DFT results

Q: What does r2SCAN give for GaPdRhSc [I-4m2, no. 119]?
A: The unscreened free-electron (Drude) plasma energy is 4.96 eV, the minimum unscreened ħω_p over polarizations is 2.63 eV, the energy of the lowest plasmon mode is 13.67 eV, the α_s (opaque sample) is 43 %, the T_lum (film thickness 10 nm) is 29 % and the hyperbolic bandwidth is 0.00 eV.

Q: What does r2SCAN give for Pd4Mg3Y [P4/mmm, no. 123]?
A: The unscreened free-electron (Drude) plasma energy is 5.34 eV, the minimum unscreened ħω_p over polarizations is 2.73 eV, the energy of the lowest plasmon mode is 10.95 eV, the plasmonic quality factor −ε_1/ε_2 at 633 nm is 0.85, the α_s (opaque sample) is 29 % and the T_lum (film thickness 10 nm) is 40 %.